r²SCAN-D4/SMD//B3LYP-D4 predicts that water attack on the SiN_x model cluster Si(NH2)3-NHSiF3 in the aqueous phase with rupture of the Si–N bond (associative reaction in pure water with 3 more waters included explicitly) (remark: this method missed its lab check; the change with temperature is unreliable; probably overstates the barrier, as another protonated group would leave first; ωB97M-V's Si-N barriers are far below those from measured etch rates) has a base-10 logarithm of the per-bond Eyring rate (s⁻¹) in neat water at 80 °C of -0.9 and a base-10 logarithm of the per-bond Eyring rate (s⁻¹) in neat water at 160 °C of 1.4.